Computed values

With TPSS, we obtain for C54 titanium disilicide an average DOS within approximately ±0.2 eV of the Fermi level of 0.365 states/eV per atom. With PBE+D3, we obtain for a sheet of As (+1% biaxial strain in its plane) an ionization potential of 4.10 eV. With MACE-MPA-0 (machine-learned potential), we obtain for Ba2SrTi3O9 (space group P4/mmm) (-1% uniaxial strain along [001]) an average volume per atom of 12.8 Å^3/atom. With DFT-PBE, we obtain for a 2D form of Bi₂OS₂ an electron affinity (EA) of 4.16 eV.